- Sc$_3$Se$_4$ (C2/m): r2SCAN+rVV10 magnetic moment per atom 0.00 Bohr magnetons per atom
- La$_6$Ni$_6$P$_{17}$ (I$\bar{4}$3m): DFT-r2SCAN magnetic moment per atom 0.00 Bohr magnetons per atom
- InK$_3$Pt (P$\bar{6}$m2): DFT-r2SCAN magnetic moment per atom 0.00 Bohr magnetons per atom
- Ag$_2$AuK$_2$ (Immm): DFT-r2SCAN magnetic moment per atom 0.00 Bohr magnetons per atom
- KO$_8$SbW$_2$ (P$\bar{1}$): DFT-r2SCAN magnetic moment per atom 0.00 Bohr magnetons per atom
- AsHg$_2$I (I$\bar{4}$2d): HSE06+D3 magnetic moment per atom 0.00 Bohr magnetons per atom
- Al$_2$As$_4$GaLiSn (P3m1): DFT-r2SCAN magnetic moment per atom 0.00 Bohr magnetons per atom
- Sb$_2$SiTa$_5$ (I4/mcm): r2SCAN+rVV10 magnetic moment per atom 0.00 Bohr magnetons per atom